anatase (titanium(IV) oxide), Ni dopant on a Ti site, charge +2, spin 1, about C2 symmetry, nucleus: Ti with 6 O at 1.87 to 2.37 Å, 2.37 Å from the atom with the most spin, mean of 2 alike / PBEsol on HSE06 geometries (remark: not checked against measurements; a lower, rearranged state exists) / quadrupole coupling eQVzz/h of ⁴⁷Ti: 27.6 MHz